Simulation summary

## (102) twin boundary in m-ZrO2
r2SCAN results
remark: from thin grains and few k-points, so it can be tenths of an eV off
highest occupied level vs. bulk VBM: -0.04 eV
lowest empty level relative to the bulk CBM: 0.10 eV